DFT results

According to r2SCAN+rVV10, orthorhombic Ba2 Hf1 Se4 [Cmce, no. 64] has an incompressibility of 53 GPa.